{"compound": "polar Pca2₁ phase of ZrO2 with 3.12 cat.% Gd and 3.12 cat.% Nb", "system": "zero stress, one Zr30GdNbO64 SQS supercell, best unconstrained minimum-energy path found for switching 32 f.u.", "method": "HSE06 on r2SCAN+rVV10 geometries", "remark": "4f levels left out", "calculated energy gap (at the transition state) [eV]": 4.93}
{"compound": "the gas-phase protolysis Co(tmeda)Cl2 + HCOOH → Co(tmeda)(HCOO)Cl + HCl", "system": "tmeda: tetramethylethylenediamine", "method": "ωB97X-D3(BJ)", "entropy of reaction at 298 K and 1 bar [J/(mol K)]": -24.1, "zero-point vibrational energy contribution to the heat of reaction [kJ mol⁻¹]": -11.3}